When a neutral Nb-on-Na antisite (14-fold site) in Na3NbS2Se2 in Fmm2 (32-atom cell) is calculated with PBE0-1/3 (remark: doubtful), the theoretical max. energy gap near E_F is 2.092 eV.
When a (100) film of Sc3SiN (about 9 Å thick (on the ordered crystal's own axes), with In for the outermost Sc) is calculated with DFT (r2SCAN), the density of states within about 0.2 eV of the Fermi energy is 0.490 states/eV per atom.